Compound	Symmetry	Method	Remark	Static dielectric constant κ	experimental value
Y2Ag2Te3Se	Cm	r²SCAN and r²SCAN+rVV10	-	17.7	-
Ba3In2P4 (barium indium phosphide)	C2/c	r²SCAN and r²SCAN+rVV10	-	18.2	-
Ba4CaMn2MoO12	R3m	r²SCAN+U and HSE06	-	22.2	-
Sn(SO4)2·2H2O	P21/c	r²SCAN and r²SCAN+rVV10	-	6.2	-
CsLiCl2	C2/c	r²SCAN and r²SCAN+rVV10	-	5.6	-
K-Au-Bi compound K2AuBi	Cmcm	r²SCAN and r²SCAN+rVV10	-	14.3	-
KMnF4 (potassium tetrafluoromanganate(III))	P21/c	r²SCAN+U and HSE06	-	6.3	-
Sr2CuCrO3S	P4/nmm	r²SCAN and HSE06	-	14.9	-
2H-zinc selenide	-	DFT (r2SCAN)	-	9.3	ZnSe (cubic): static permittivity 9.12 (same clamped and unclamped)
YMnTeO6	C2/c	r²SCAN+U and HSE06	-	13.5	-
TlC3H2Se	P-1	DFT (r2SCAN)	-	15.5	-
Ga2AlCrO6 (gallium aluminum chromium oxide)	R3	r²SCAN+U and HSE06	-	12.1	-
Sr3PdGa10O20 (strontium palladium gallium oxide)	C2/m	DFT (r2SCAN)	-	14.3	-
ZrVO4 (zirconium vanadium oxide)	P2/c	r²SCAN+U and HSE06	-	24.8	-
WMo2Te2Se4	P3m1	r²SCAN and r²SCAN+rVV10	-	13.6	-
PtSnSe (platinum tin selenide)	Pca21	DFT (r2SCAN)	-	27.0	-
La2N2Te	C2/c	DFT (r2SCAN)	-	25.0	-
IrAsS	Pca21	DFT (r2SCAN)	-	16.7	-
RbCaBr3 (rubidium calcium bromide)	Pnma	r²SCAN and r²SCAN+rVV10	-	6.4	-
Gd3NiAlS7 (gadolinium nickel aluminum sulfide)	P63	r²SCAN and HSE06	-	15.0	-
InWO4 (indium tungsten oxide)	P21/c	r²SCAN+U and HSE06	-	38.2	-
CsTe2O6	R-3m	DFT (r2SCAN)	-	22.1	-
La2Ag2O2SeS	P4mm	DFT (r2SCAN)	-	23.8	-
Y2ZnSe4 spinel	-	r²SCAN and r²SCAN+rVV10	-	14.6	-
Ge8Se7S	P-1	r²SCAN and r²SCAN+rVV10	-	18.9	-
SrHfF6	Cmme	DFT (r2SCAN)	has imaginary modes	10.1	-
In2SnSe5	P1	r²SCAN and r²SCAN+rVV10	-	10.9	-
BN (boron nitride)	P-6m2	r²SCAN and r²SCAN+rVV10	-	5.3	BN (phase not stated): static permittivity 7.1
Sb3O4Cl	P2/c	DFT (r2SCAN)	-	48.3	-
monoclinic Ba2BiSbO6	-	DFT (r2SCAN)	-	30.0	-
NaSr3BiO6	R-3c	DFT (r2SCAN)	-	13.3	-
Cs2CrF6 (cesium chromium fluoride)	Fm-3m	r²SCAN+U and HSE06	-	5.2	-